Compound, Symmetry, System, Theory, Result
CoAlCrO4, "Imma, #74", -, r2SCAN+U, bulk modulus 204 GPa
Th4Ir7Cu, "R-3m, #166", -, r2SCAN, magnetic moment 0.0 μB/atom
Ba2LaTaO6, "C2/m, #12", -, r2SCAN, magnetic moment 0.0 μB/atom
MnFeCo2, "Fm-3m, #225", (331)-oriented surface, r2SCAN, work function 4.3 eV
GdCu3O3, "Pnna, #52", -, r2SCAN, magnetic moment 0.0 μB/atom
YMgCu4, "P63mc, #186", -, r2SCAN, shear modulus 45 GPa; Young's modulus 118 GPa
Na6Cd2O2(O2)3, "R3m, #160", -, r2SCAN, magnetic moment 0.0 μB/atom
Ni5Pd2Cu, "P4/mmm, #123", -, PBEsol, density 10.16 g/cm³; energy above competing phases 49 meV/atom; states at Fermi level 1.53 per eV per atom
K18BiP5, "Cm, #8", -, r2SCAN+rVV10, volume 36 Å³/atom
TmCrGe, Pnma, -, r2SCAN, volume 19 Å³/atom
Mn3Co, "P4/mmm, #123", (110)-oriented surface, r2SCAN, surface energy 1.9 J/m2
V2Fe4ZnSi, "P4/mmm, #123", (112)-oriented surface, r2SCAN, work function 4.7 eV